formula; space group; case; functional; computed smallest direct gap [eV]
Al2 As1 P1; P3m1; at 0.5 gigapascals; HSE06@PBE; 2.560